Computed values

Calculations on an O atom (bonded to 1 In, 1 Ga and 2 Zn; 3.48 Å from the defect) at interstitial H (charge +1; as a hydroxyl; nearest metals Ga at 2.4 Å, In at 2.5 Å, In at 2.7 Å, In at 2.9 Å and In at 3.0 Å) in amorphous-phase InGaZnO4 with r²SCAN (remark: not checked against measurements; a learned potential made the glass; without the cell's charged background, about 0.2 eV higher per unit of positive charge; with the core hole its sign may differ) yield an O 1s binding energy shift without final-state effects, relative to the O average in the defect-free film of 0.32 eV and an initial-state ΔBE(O 1s) vs. the same atom without the defect of 0.10 eV.